## Ga₂CuPd₂La (Cmmm)
DFT-r2SCAN results
interband part of Im ε(ω) at a photon energy of 0.5 eV: 76
interband part of Im ε(ω) at a photon energy of 0.75 eV: 35
interband part of Im ε(ω) at a photon energy of 1 eV: 23
interband part of Im ε(ω) at a photon energy of 1.25 eV: 23
interband part of Im ε(ω) at a photon energy of 1.5 eV: 18
interband part of Im ε(ω) at a photon energy of 2 eV: 12

## Ga₂Zn₂Sr (I4/mmm)
DFT-r2SCAN results
interband part of Im ε(ω) at a photon energy of 3 eV: 14
interband part of Im ε(ω) at a photon energy of 5 eV: 4.9